ZrSiO4 (I41/amd), La on Zr's site next to La on Zr's site, charge +2, spin 2, about C2 symmetry, nucleus: La with 8 O at 2.30 to 2.73 Å, part of the defect, 4.85 Å from the atom with the most spin, mean of 2 alike
functional: DD-PBE0 on HSE06 geometries
remark: the defect's images may have set the spin's place; the isotropic part lacks core polarization
¹³⁹La isotropic hyperfine coupling constant: 3.34 MHz
anisotropic ¹³⁹La hyperfine coupling constant b (A∥ = a + 2b): -2.56 MHz

bixbyite In2O3 (Ia-3, cubic), gallium-molybdenum pair (Ga(In)–Mo(In)), charge +1, spin 1, on the In site with 6 O at a mean 2.18 Å and the In site with 6 O at a mean 2.19 Å, about C1 symmetry, nucleus: In with 6 O at 2.12 to 2.25 Å, 3.32 Å from the atom with the most spin
functional: hybrid DFT (HSE06)
C_Q(¹¹⁵In): 132 MHz
asymmetry parameter η: 0.61
local spin population from Voronoi analysis: 0.009 electrons
integrated s spin density inside the atomic PAW sphere: 0.008 electrons
N_p↑ − N_p↓ in the atom's PAW sphere: 0.003 electrons

one strontium atom on an unsupported 1H-MoS2 monolayer with two neighbouring columns of sulfur removed
functional: r2SCAN+rVV10
remark: this method missed its lab check
energy at the top of the pass-through barrier, relative to the atom far from the sheet: 0.10 eV
energy relative to bulk Sr at the transition state for passing through: 2.08 eV
energy change from an adatom on the pristine sheet to the transition state for crossing the sheet: 1.86 eV

(101)-oriented alpha-cristobalite SiO2 with 4.9 Q3 Si-OH surface sites per nm², band of the skeletal bend at N bonded to two C, Hf and N (mixed with the skeletal bend at Hf bonded to two Cl, two N and two O; 2 modes per cell) at the reacting site after the step O-HfCl3* + Me2NNH2 → O-HfCl2(NHNMe2)* + HCl (earlier: HfCl4 binds at O-H and loses Cl as HCl), slab model with a cell area of 1.6 nm²
functional: r2SCAN+rVV10
remark: the product may have lower forms
relative contribution of the named vibration to the band: 52 %

one Ne atom on free-standing pristine monolayer InSe
functional: transition-state theory on r2SCAN+rVV10
remark: not checked against measurements; rough, by a factor of ten or more; no tunnelling
log10 of the through-sheet barrier-crossing rate (s⁻¹ per pore, from the gas phase at 1 bar, 25 °C): -32.5
log10 of the permeation rate prefactor (s⁻¹ per pore, from the gas phase at 1 bar, 25 °C): 5.7
log10 of the through-sheet barrier-crossing rate (s⁻¹ per pore, from the gas phase at 1 bar, 400 °C): -10.9
log10 of the permeation rate prefactor (s⁻¹ per pore, from the gas phase at 1 bar, 400 °C): 6.0

GaAl7N8 (Cm, monoclinic), substitutional gadolinium on the aluminum site (Gd(Al)), ordered alloy, Wyckoff position 2a, coordinated by 4 N at an average distance of 1.90 Å
functional: DD-RSH-CAM
luminescence band width at 300 K for capture of an electron by the defect with charge +1: 0.57 eV

amorphous ternary oxide containing indium and gallium in a mole ratio of 1 to 2, O atom (bonded to 3 Ga; 3.11 Å from the defect) at an O vacancy (charge +2; the missing O was bonded to 3 Ga; nearest metals Ga at 1.9 Å, Ga at 2.2 Å, Ga at 2.6 Å, In at 2.8 Å and Ga at 3.1 Å)
functional: DFT (r2SCAN)
remark: not checked against measurements; a learned potential made the glass; includes a lasting rearrangement of the glass; without the cell's charged background, about 0.2 eV higher per unit of positive charge; with the core hole its sign may differ
O 1s binding energy shift without final-state effects, relative to the O average in the defect-free film: 0.26 eV
initial-state O 1s core-level binding energy shift relative to the same atom in the defect-free structure: 0.01 eV

the reaction H2O* + F* → HF* + OH* on Ru(0001) precovered with 11.8 F per nm², 1.02 nm² cell
functional: harmonic transition-state theory on RPBE//rev-vdW-DF2
remark: an adsorbed state may be short-lived
log10 k_b (s⁻¹ per site, unit coverages) at 300 °C: 8.7

hydroxylated anatase TiO2(001) surface (4.7 terminal OH/nm²), C atom (in C7H20NSi, which has no bond to the surface; bonded to 3 H and C; 2.3 Å above the adsorbate-free surface's top heavy atom) of reacted SiMe3(NEt2) (turned into C7H20NSi (with H from the slab, with no bond to the surface)), 0.78 nm⁻² coverage
functional: HSE06 ΔSCF on r2SCAN+rVV10 geometries
remark: not checked against measurements; the real surface's full reconstruction is left out; other products may be lower
core-level C 1s binding-energy shift (relative to C bonded to 3 H and C in gaseous SiMe3(NEt2)): 0.56 eV

CH3O on acac-precovered Ir(111) (1.9 acac/nm²), 1.61 nm² cell, acac: acetylacetonate
functional: r2SCAN+rVV10//rev-vdW-DF2
remark: the same calculation in rev-vdW-DF2 missed its lab check on clean surfaces; the clean surface's cell may differ in width
weakening of adsorption relative to the clean surface (positive if weaker): -0.12 eV

Al(Me-amd)I2 adsorbed on Al/Cu-terminated θ-CuAl2(101), Me-amd: N,N'-dimethylacetamidinate
functional: detailed balance with unit sticking on optB88-vdW//rev-vdW-DF2
remark: the same calculation in rev-vdW-DF2 missed its lab check on binding energies
log10(k_des/s⁻¹) at 200 °C: 1.1
log10(k_des/s⁻¹) at 300 °C: 4.3
log10(k_des/s⁻¹) at 400 °C: 6.5

peroxyacetic acid oxidation of the Ge-Ge bond in GeH(SiH3)2-GeH3, a cluster model of SiGe, in water, etchant conc. 1 M, single-step oxidation, 3 added explicit H₂O
functional: PBE0-D3(BJ)/SMD//B3LYP-D4
remark: this method missed its lab check
TS free energy vs. isolated reactants (2 new Ge-O bonds, Ge-Ge and O-O cleaved, H transfer) at 25 °C: 131.5 kJ/mol

interstitial H near the interface of amorphous ZrO2 on amorphous Al2O3, 5.8 Å into the amorphous ZrO2 from interface 2, bonded to 1 O at charge +1, bonded to 2 Zr at charge -1
functional: DFT (r2SCAN)
remark: one site in one model; one charge is only metastable; the glass itself may hold the carrier; the H stays a proton, with its electrons on the stack's own atoms; its depth differs with its charge; the same calculation in HSE06 missed its lab check
defect level (+1/0) above E_V of a-ZrO2: 4.15 eV

amorphous ternary oxide containing indium and gallium in a mole ratio of 2 to 1, O atom (bonded to 2 In and 1 Ga; 2.77 Å from the defect) at an O vacancy (charge +2; the missing O was bonded to 3 In and 1 Ga; nearest metals In at 2.4 Å, Ga at 2.5 Å, In at 2.5 Å, In at 2.6 Å and Ga at 3.3 Å)
functional: DFT (r2SCAN)
remark: not checked against measurements; a learned potential made the glass; includes a lasting rearrangement of the glass; without the cell's charged background, about 0.2 eV higher per unit of positive charge; with the core hole its sign may differ
O 1s binding energy shift without final-state effects, relative to the O average in the defect-free film: 0.12 eV
initial-state O 1s core-level binding energy shift relative to the same atom in the defect-free structure: 0.34 eV

alpha-Al2O3 (R-3c, rhombohedral), vacancy-vacancy pair (V(O)–V(O)), μ_tot(q = +3) = 1 μB, μ_tot(q = +2) = 0 μB
functional: DD-r2SCAN
remark: one charge is never the lowest (negative U); a lower electronic state was found; the pair isn't bound at some charges; such values missed their lab check
E_rel (q = +3, from the q = +2 geometry): 1.46 eV
S_HR in charge state +3, from the geometry of charge state +2: 25
effective mode energy in charge state +3, one-dimensional +3/+2 configuration coordinate: 49 meV
E_rel (q = +2, from the q = +3 geometry): 1.42 eV
S_HR in charge state +2, from the geometry of charge state +3: 23
effective mode energy in charge state +2, one-dimensional +3/+2 configuration coordinate: 52 meV

hexagonal GaN, scandium-vacancy pair (Sc(Ga)–V(N)), charge +2, spin 1/2, about Cs symmetry, nucleus: Sc with 3 N at 2.02 to 2.05 Å, part of the defect and with the most spin
functional: hybrid DFT (HSE06)
remark: transition-metal guests' couplings missed their lab check
a_iso(⁴⁵Sc): 168 MHz
anisotropic hyperfine constant b of ⁴⁵Sc (A∥ = a + 2b): 19.3 MHz

H segregated to the coincidence interface between W(001) and TiN(001), solute at an W site, 1.5 Å from the interface plane, 0.80 nm² of interface per solute atom, matching 8:9 surface unit cells, rotated 45°, TiN at -0.2% and -0.2% strain
functional: DFT (r2SCAN)
remark: not checked against measurements; an idealized interface, with no sites tried inside the TiN; the solute relaxes over 1 Å off that site
segregation energy relative to an interstitial site in bulk W (negative = favorable segregation): -1.13 eV

diffusion of N toward the bulk at the Co/Si-terminated CoSi(100) surface, from the most stable adsorbed state of N to its most stable absorbed state at depth ≤ 2.15 Å, at 1.3 atoms/nm²
functional: BEEF-vdW on rescaled rev-vdW-DF2 geometries
remark: not checked against measurements
overall activation energy (no ZPE): 2.30 eV

zinc-blende GaAs (F-43m, cubic), arsenic-silicon pair (As(Ga)–Si(Ga)), charge +1, Cs symmetry, local vibrational mode: the highest of 3, mainly a stretch of As-Si
functional: DFT (r2SCAN)
remark: the cell may be too small
harmonic frequency: 384 cm⁻¹
harmonic frequency calculated in the 64-atom host supercell with one k-point: 395 cm⁻¹
harmonic frequency with the defect's ²⁸Si replaced by ³⁰Si: 373 cm⁻¹

a-In–Ga–Zn–O with cation ratio In:Ga:Zn = 10:1:1, Ga atom (with a share of the trapped electrons; neighbours O at 1.84, 1.88 and 1.91 Å; nearest metal In at 2.86 Å; 1.61 Å from the defect) at an O vacancy with one H 2.7 Å away (charge -1; as H on metal; the missing O was bonded to 3 In; the metals nearest to the vacant site are Ga at 1.6 Å, In at 2.1 Å, In at 2.1 Å, In at 2.2 Å and In at 3.9 Å)
functional: r2SCAN ΔSCF
remark: not checked against measurements; a learned potential made the glass; it may ionize in a larger cell; metals trap two of the electrons, and in HSE06 such forms are almost never as stable as charge +1; without the cell's charged background, about 0.2 eV higher per unit of positive charge
Ga 2p binding energy relative to the average for gallium in the defect-free film: -0.38 eV

gaseous BCl2(OiPr), name: dichloro(isopropoxy)borane
functional: G0W0@ωB97X-D3(BJ)//ωB97X-D3(BJ)
ionization energy of occupied level 7, counted from the highest, degenerate levels grouped: 13.3 eV
ionization energy of occupied level 8, counted from the highest, degenerate levels grouped: 13.9 eV
ionization energy of occupied level 9, counted from the highest, degenerate levels grouped: 14.3 eV
ionization energy of occupied level 10, counted from the highest, degenerate levels grouped: 14.4 eV
ionization energy of occupied level 11, counted from the highest, degenerate levels grouped: 15.0 eV
ionization energy of occupied level 12, counted from the highest, degenerate levels grouped: 15.8 eV

RhCl(CO)2 adsorbed on Rh(111) precovered with 5.0 C2H5 per nm², 1.01 nm² cell
functional: RPBE//rev-vdW-DF2
remark: the same calculation in rev-vdW-DF2 missed its lab check on clean surfaces; the layer rearranges into a higher form than its reference, and a lower one may exist
energy of adsorption (negative = exothermic): 0.03 eV
weakening of adsorption relative to the clean surface (positive if weaker): 1.96 eV

hydroxylated monoclinic HfO2(-111), with 2.3 terminal OH and 2.3 bridging OH per nm², C atom (in C4H13N2OZr; bonded to 3 H and N; one of 4 alike) of the adsorbed product of the step O-Zr(NMe2)3* + H2O → O-Zr(NMe2)2(OH)* + HNMe2 (earlier: Zr(NMe2)4 binds at O-H and loses NMe2 as HNMe2), coverage 0.76 per nm²
functional: PBEsol ΔSCF on r2SCAN+rVV10 geometries
remark: not checked against measurements; the product may have lower forms
C 1s XPS binding-energy shift referenced to the 8-atom mean for C bonded to 3 H and N in gaseous Zr[N(CH3)2]4: -0.64 eV

short-circuited IrO2(100)/ZrO2(001)/IrO2(100) capacitor with O-terminated electrodes and monoclinic P21/c ZrO2, 8 cation planes thick, clamped to the polar phase's lattice, twofold axis a along the polar phase's long axis, rutile IrO2 strained to fit the film, single domain, at the wider of its two interfaces
functional: r2SCAN+rVV10
remark: not checked against measurements; an electrode reconstructed; the film reconstructed here
surface density of contacts between the film's Zr and the electrode's Ir: 13.8 per nm²
length of the shortest contact between zirconium in the film and iridium in the electrode: 2.75 Å
average Zr–Ir contact length (Zr in the film, Ir in the electrode): 3.30 Å

(0001) surface of β-Si3N4 with 6.0 F/nm² and 6.0 NH/nm², C atom (bonded to 3 H and Al; one of 2 alike) of intact adsorbed AlMe2(OiPr), 0.67 nm⁻² coverage
functional: r2SCAN ΔSCF on r2SCAN+rVV10 geometries
remark: not checked against measurements; at best metastable, as a reacted form is lower
C 1s photoelectron binding-energy shift ΔE_b, taking C bonded to 3 H and Al in gaseous Me2Al(O-i-Pr) as zero: -1.20 eV
initial-state part of the C 1s shift (relative to C bonded to 3 H and Al in gaseous AlMe2(OiPr)): -0.37 eV
relaxation (final-state) contribution to the C 1s core-level shift relative to C bonded to 3 H and Al in gaseous (CH3)2AlOCH(CH3)2: -0.83 eV

TiN(111) with NH adsorbed at 100% of the lattice positions that the next N atoms would occupy, surface N atom (bonded to 2 H and 3 Ti; donating an H bond to Br; 0.2 Å above the adsorbate-free surface's top heavy atom) beside reacted HBr (split into Br (with no bond to the surface) and H (on N)), 1.08 nm⁻² coverage
functional: PBEsol ΔSCF on r2SCAN+rVV10 geometries
remark: its lab check passed, but had no case like this; an idealized termination; other products may be lower
N 1s core-level binding energy relative to E_F (calibrated against one experimental peak): 397.78 eV
N 1s binding energy shift relative to the substrate peak: 0.35 eV

Ti2N (P4_2/mnm, tetragonal), argon interstitial defect (Ar(i)), at 1 bar Ar, assuming no compound formation
functional: DFT (r2SCAN)
remark: not checked against measurements
log₁₀ c_eq (dissolved Ar atoms per host atom, T = 100 °C): -116.2
log₁₀ c_eq (dissolved Ar atoms per host atom, T = 400 °C): -67.4
log₁₀ c_eq (dissolved Ar atoms per host atom, T = 800 °C): -44.8

bare W(110), band of the bend of CH bonded to two C and W (mixed with the C-C stretch of CH bonded to two C and W; the 4th highest in wavenumber of 7 such; 2 modes per cell) at the reacting site after the step aniline → NHPh* + H* (aniline dissociates at a bond to H), 1.1 nm² cell
functional: r2SCAN+rVV10
remark: such values missed their lab check in r2SCAN+rVV10; the product may have lower forms
harmonic vibrational frequency of the band's lowest mode: 954 cm⁻¹
max. harmonic freq. in the band: 974 cm⁻¹

reaction HfCp2N* → HfCp2* + N* on Hf/N-terminated HfN(100)
functional: r2SCAN+rVV10//rev-vdW-DF2
remark: this method puts whole depositions too far uphill; an adsorbate's ring lies on the surface, and has nearly left its metal
surface reaction energy ΔE, each adsorbate in its own cell: 2.35 eV

Mo3Al (Pm-3n), Zr on Mo's site
functional: DFT (r2SCAN)
remark: not checked against measurements
solution energy of Zr relative to bulk Zr and bulk Mo: 0.26 eV

the gas-phase ligand exchange CoCl2 + Si2H6 → CoHCl + SiH3SiH2Cl
functional: transition-state theory with Eckart tunneling on ωB97M-V//ωB97X-D3(BJ)
remark: not checked against measurements
log10 of the ratio of reaction rate to collision rate at 100 °C in the high-pressure limit: -12.5
log10 of the ratio of reaction rate to collision rate at 200 °C in the high-pressure limit: -10.7
log10 of the ratio of reaction rate to collision rate at 300 °C in the high-pressure limit: -9.6
log10 of the ratio of reaction rate to collision rate at 400 °C in the high-pressure limit: -8.8

amorphous Ga-Zn oxide (Ga:Zn = 1:2), Zn atom (bonded to 3 O and 1 H; to 4 O without the defect; 1.95 Å from the defect) at an O vacancy holding two H (charge +2; as one H on metal and a hydroxyl; the missing O was bonded to 1 Ga and 3 Zn; nearest metals Ga at 1.7 Å, Zn at 2.1 Å, Zn at 2.3 Å, Zn at 2.9 Å and Ga at 3.4 Å)
functional: HSE06 on r2SCAN geometries
remark: such values missed their lab check; a learned potential made the glass
⁶⁷Zn quadrupolar coupling constant C_Q: 39.1 MHz